DFT results

r²SCAN gives half-Heusler YbPdBi(110) (7.0 Å film) a surface formation energy of 0.95 J m⁻².
PBEsol gives Ag1 Cr1 Se3 Sn1(010) in Cmcm (14.4 Å film) a surface formation energy of 0.28 J m⁻².